rock salt Al0.75Sc0.25N with C on 2.08% of the anion sites and O on 2.08% of the anion sites, stress-free, one quasi-random Al36Sc12CN46O cell | DFT (LDA) (remark: not checked against measurements) | lattice constant a: 4.141 Å
perovskite SrHfO3 with 1 Zn for Hf and 2 Nb for Hf in 8 formula units, lowest arrangement found, stress-free, space group P-1, pseudocubic axes a ≤ b ≤ c | DFT (LDA) (remark: not checked against measurements) | a: 3.995 Å | length of lattice vector b: 4.007 Å | lattice parameter c: 4.016 Å | V/Z: 64.29 Å3 | average bond angle at the anions bridging octahedra: 157.3 degrees | largest cell-angle deviation Δθ_max from 90°: 0.3 degrees